Q: What does rev-vdW-DF2 give for (CH₃)₂NNH₂* → CH₃N(CH₂)NH₂* + H* on acac-precovered Mo(110) (2.3 acac/nm²) (1.75 nm² cell, acac: acetylacetonate) (remark: this method missed its lab check on clean surfaces' barriers; the layer has a lower arrangement that the search missed; the clean surface's cell may differ in width)?
A: The energy of the transition state less that on the clean surface, both relative to the gas is 0.56 eV.

Task: estimate the LDA on r²SCAN+rVV10 geometries result for a free-standing (001) film of 6 cation layers cut from monoclinic (P21/c) ZrO2 (2×1 cell, bare, doped with 1 Sr for Zr and 1 O vacancy per 54 Å² cell, dopants in the middle layers) (remark: not checked against measurements; the doped film is only metastable).
Answer: solution energy (taking up rock-salt SrO and giving off monoclinic ZrO2) 0.792 eV per Sr and magnitude of the change on doping in the vacuum-level step 0.55 eV

Task: estimate the RPBE result for a chlorine adatom on rhodium (111) (remark: not checked against measurements).
Answer: adsorption energy from the free atom (negative if bound) -3.040 eV

Q: What does HSE06 hybrid DFT give for C on O's site with added H near the interface of amorphous Al2O3 on β-Ga2O3(-201) (3.4 Å into the β-Ga2O3 from interface 1) (remark: one site in one model)?
A: The net spin moment (charge state 0) is 1 μB and the largest Hirshfeld spin of one atom, on C (charge state 0) is 0.55 μB.

Task: estimate the RPBE on rescaled r²SCAN geometries result for cleavage fracture on (110) planes in tetragonal Pt<sub>2</sub>Si (I4/mmm) (with a stepped cut in a cell of 5.58 × 5.96 Å) (remark: not checked against measurements).
Answer: relaxed work of separation (both faces together, for the lowest structure found in r2SCAN) 2.72 J/m²

Q: What does transition-state theory on ωB97M(2)//PBE0-D3(BJ) give for the gas-phase reaction AlMeCl2 + HF → AlFCl2 + CH4 (remark: not checked against measurements; the reactants first form a complex; the barrier from the reactants' complex may be much higher)?
A: The log10 of the rate per molecule in s⁻¹ under 100 Pa of the co-reactant (200 °C) is 3.4, the log10 of the rate per molecule in s⁻¹ under 100 Pa of the co-reactant (300 °C) is 3.2 and the log10 of the rate per molecule in s⁻¹ under 100 Pa of the co-reactant (400 °C) is 3.1.

Q: What does transition-state theory on r²SCAN+rVV10 give for the reaction Zr-O + NH3 → Zr-NH2 + H-O of one molecule with one Zr-O bond in amorphous Zr2Al2O7 (at one 2.17 Å bond picked for a low transition state, with the attacked Zr bonded to 7 O, and the leaving O to 1 Al and 2 Zr at angles of 99° and 138° to the bond) (remark: not checked against measurements; a learned potential made the glass; the search is unsure in glasses with a metal; rough, as the saddle's unstable mode wasn't resolved; the attacked bond doesn't fully break; no tunnelling or back reaction)?
A: The log10 of the rate constant in s⁻¹ (once the molecule is beside the bond, 400 °C) is 4.4, the log10 of the rate per bond in s⁻¹ (in equilibrium with the gas at 1 bar, 400 °C) is -3.3, the log10 of the rate constant in s⁻¹ (once the molecule is beside the bond, 900 °C) is 8.1 and the log10 of the rate per bond in s⁻¹ (in equilibrium with the gas at 1 bar, 900 °C) is 0.2.

Task: estimate the r²SCAN+rVV10 result for the reaction Si-H + H2 → Si-H + H2 of one molecule with one Si-H bond in hydrogenated amorphous silicon carbonitride (a-SiCN:H, 21 at.% H, Si<sub>46</sub>N<sub>32</sub>C<sub>26</sub>H<sub>28</sub> cell) (at one 1.47 Å bond picked for a low transition state, with the attacked Si bonded to 1 H, 2 N and 1 C, and the leaving H to 1 Si) (remark: this method missed its lab check on reaction energies; the glass is a bond-switching model; this glass's gap and easiest reactions may be those of defects; an exchange, so it measures only a rearrangement of the glass).
Answer: free energy of reaction (each gas at 1 bar, with the by-product removed to the gas, 25 °C) 0.00 eV, free energy of reaction (each gas at 1 bar, with the by-product removed to the gas, 400 °C) 0.00 eV and free energy of reaction (each gas at 1 bar, with the by-product removed to the gas, 900 °C) 0.00 eV

Q: What does r²SCAN on r²SCAN+rVV10 geometries give for the reaction Si-H + HCl → Si-Cl + H2 of one molecule with one Si-H bond in Si-rich a-SiN:H with 13 at.% H (Si<sub>52</sub>N<sub>56</sub>H<sub>16</sub> model) (at one 1.48 Å bond picked as typical, with the attacked Si bonded to 1 H, 2 N and 1 Si, and the leaving H to 1 Si) (remark: the same calculation in r2SCAN+rVV10 missed its lab check on reaction energies; the glass is a bond-switching model)?
A: The reaction energy (from the free gas and the empty glass, with the by-product removed to the gas, negative if favourable) is -0.12 eV.

Q: What does HSE06 hybrid DFT give for P21/c ZrO<sub>2</sub> with 3.12% of the cations replaced by Ga and 3.12% by V (stress-free, one quasi-random Zr30GaVO64 cell) (remark: not checked against measurements)?
A: The shortest edge of the pseudocubic cell is 5.138 Å, the middle edge of the pseudocubic cell is 5.153 Å and the longest edge of the pseudocubic cell is 5.346 Å.

Q: What does LAK on r²SCAN geometries give for an O atom (bonded to 4 In; 3.58 Å from the defect) at interstitial H (charge -1; as a hydroxyl; nearest metals In at 2.6 Å, In at 3.0 Å, In at 3.0 Å, In at 3.3 Å and In at 3.3 Å) in a-In-Zn-O (cation ratio In:Zn = 5:1) (remark: such values missed their lab check; a learned potential made the glass; the structure isn't a minimum in HSE06; it may ionize in a larger cell; metals trap two of the electrons, and in HSE06 such forms are almost never as stable as charge +1; includes a lasting rearrangement of the glass)?
A: The quadrupole coupling C_Q of ¹⁷O is 1.85 MHz.

Task: estimate the HSE06 ΔSCF on r²SCAN+rVV10 geometries result for a C atom (bonded to 2 C and O) of intact adsorbed hexafluoroacetylacetone (enol) on a-HfO<sub>2</sub> (6.7 F/nm²) (coverage 0.84 per nm²) (remark: not checked against measurements; one small patch, and a learned potential made the glass; the surface is metastable, as it has a lower form; a bond of the surface opens).
Answer: core-level C 1s binding-energy shift (relative to C bonded to O and 2 C in gaseous Hhfac, 1.23, 1.43 and 1.54 Å from its heavy neighbours) -1.80 eV